Simulation summary

Within MACE-MPA-0 (machine-learned potential), Pt3Au2 (R-3m) ([11-20]–[0001] shear strain: +3%) is found to have an energy relative to the unstrained cell of 1.326 meV/atom and a shear stress of 0.858 GPa.
Within r2SCAN, CsCl-type H4NF ([110]–[001] shear strain: +3%) is found to have an energy relative to the unstrained cell of 0.353 meV/atom and a shear stress of 0.653 GPa.
Within HSE06, SnGe5 (Imm2) (+4.5% biaxial strain in the (010) plane) is found to have an energy relative to the unstrained cell of 43.36 meV/atom and a mean in-plane stress, positive in tension of 5.755 GPa.
ThNBr (thorium nitride bromide) (P4/nmm) (-1% isotropic strain within the (001) plane) was studied in PET-OMat-S (machine-learned potential) (remark: doubtful: it relaxed to a cell whose proportions differ from the given one's by over 8%), where its energy relative to the unstrained cell equals 2.538 meV/atom and its mean in-plane stress, positive in tension equals -1.682 GPa.
δ-Al3Ni2 (P-3m1) ([11-20] axis strained by -3%, remaining dimensions unchanged) was studied in MACE-MPA-0 (machine-learned potential), where its energy relative to the unstrained cell equals 10.16 meV/atom and its uniaxial stress, positive in tension equals -7.996 GPa.
AlB2-type CrB2 (P6/mmm) (+2.25% biaxial strain in the (11-20) plane) was studied in MACE-MPA-0 (machine-learned potential), where its energy relative to the unstrained cell equals 12.23 meV/atom and its mean in-plane stress, positive in tension equals 10.92 GPa.
Within SevenNet-l3i5 (machine-learned potential), B2 PdIn ([110] axis strained uniaxially by +1.6%) is found to have an energy relative to the unstrained cell of -0.108 meV/atom and a uniaxial stress, positive in tension of -0.177 GPa.
Within HSE12s+SOC, 9R-BaRuO3 (R-3m) (+1.6% uniaxial strain along [0001]) is found to have an energy relative to the unstrained cell of 2.373 meV/atom and a uniaxial stress, positive in tension of 3.510 GPa.
stannite-type copper cadmium tin selenide (-1.2% isotropic strain within the (100) plane) was studied in CHGNet 0.3.0 (machine-learned potential), where its energy relative to the unstrained cell equals 0.381 meV/atom and its mean in-plane stress, positive in tension equals -0.199 GPa.
Within r2SCAN+rVV10, TiNBr (R-3m) (-1% uniaxial strain along [11-20]) is found to have an energy relative to the unstrained cell of 0.732 meV/atom and a uniaxial stress, positive in tension of -1.464 GPa.
dhcp palladium (P6_3/mmc) ([11-20] axis strained uniaxially by -1.6%) was studied in MACE-MPA-0 (machine-learned potential), where its energy relative to the unstrained cell equals 1.726 meV/atom and its uniaxial stress, positive in tension equals -2.314 GPa.
In2Ga2As3Sb (P3m1) ([1-100] axis strained uniaxially by -1.6%) was studied in PET-OMAD-S (machine-learned potential), where its energy relative to the unstrained cell equals 1.260 meV/atom and its uniaxial stress, positive in tension equals -0.936 GPa.